DFT results

SiH3Cl adsorbed on Si-terminated NbSi2(10-12) precovered with 7.8 CH3O per nm², 1.53 nm² cell; rev-vdW-DF2 (remark: the surface itself rearranges; an adsorbed state may be short-lived; it may split as it lands); Si-H bond length within the adsorbate: 1.49 Å; Si-Cl bond length within the adsorbate: 2.07 Å